- SrRuSn3 (I4mm), with the lattice vectors of SrNiSn3: DFT (r2SCAN) mean distance to the nearest neighbour 2.725 Å, mean distance from the Ru site to its 5 nearest neighbours 2.570 Å
- La2CuAu3Pb4 (P-4m2), with the lattice vectors of La2CuAu3Sn4: DFT (r2SCAN) mean distance to the nearest neighbour 2.846 Å, mean distance from the Pb site to its first shell of neighbours 2.738 Å
- In2Al4Sb3As3 (P3m1), with the lattice vectors of Ga2Al4Sb3As3: DFT (r2SCAN) mean distance to the nearest neighbour 2.528 Å, mean distance from the In site to its 4 nearest neighbours 2.656 Å
- ordered Ge0.3Si0.7 (Cm), with the lattice vectors of Sn3Si7: DFT (r2SCAN) mean distance to the nearest neighbour 2.481 Å, mean distance from the Ge site to its 4 nearest neighbours 2.518 Å
- TaNb6WC4 (P3m1), +1% (0001) biaxial strain, out-of-plane dimension fixed: DFT (r2SCAN) mean distance to the nearest neighbour 2.193 Å, shortest distance from W to its first shell of neighbours 2.145 Å, longest distance from W to its first shell of neighbours 2.145 Å
- Hf2MnAu9 (P4/mmm): DFT-PBEsol (remark: doubtful) mean distance to the nearest neighbour 2.883 Å, lattice constant c 12.05 Å
- In3Ga2AlP6 (Pm), applied [010]–[100] shear of +4.5%: DFT (r2SCAN) mean distance to the nearest neighbour 2.401 Å, shortest distance from Al to its first shell of neighbours 2.350 Å, longest distance from Al to its first shell of neighbours 2.427 Å
- ZrReS4, ultrathin sheet: DFT (r2SCAN) mean distance to the nearest neighbour 2.426 Å, height between the outermost atoms 3.185 Å, lattice constant b 5.842 Å, mean distance from the Zr site to its 6 nearest neighbours 2.545 Å